Computed values

Calculations on FE Hf0.5Zr0.5O2(111) (Pca2_1) between (111)-oriented iridium plates with no voltage across them (6 cation planes thick, ordered alloy, fcc Ir strained to fit the film, abrupt single-domain model, polarization counted from cubic fluorite, with 1/2 O removed and 1/2 F added for each outermost cation at its top interface, polarized away from the top interface) with r²SCAN+rVV10 (remark: not checked against measurements) yield an electric field across the film thickness (negative when opposing the polarisation) of 2.9 MV/cm.
Calculations on FE Hf0.5Zr0.5O2(111) (Pca2_1) between (111)-oriented rhodium plates with no voltage across them (6 cation planes thick, ordered alloy, fcc Rh strained to fit the film, abrupt single-domain model, polarization counted from cubic fluorite, with 1/2 O added for each outermost cation at its top interface, polarized away from the top interface) with r²SCAN+rVV10 (remark: not checked against measurements) yield an electric field across the film thickness (negative when opposing the polarisation) of -2.9 MV/cm.